Simulation summary

Task: estimate the r2SCAN molecular dynamics result for the recoil ejection of MoF from the surface of initially bare Mo(110), then modified (added F: 7.2 per nm²) (kick along the outward normal to the group MoF as a whole with ligands that it shared with its neighbours, which has 10 Mo-Mo, 1 Mo-F and 2 F-Mo bonds to the surface and whose Mo lies 1.40 Å below the highest atom, 0.84 nm² cell at 0 K, one trajectory after a recoil of 9.206 eV).
Answer: upward displacement of the MoF after 158.82 fs 3.51 angstrom, upward displacement of the MoF after 211.13 fs 4.02 angstrom and upward displacement of the MoF after 279.78 fs 4.52 angstrom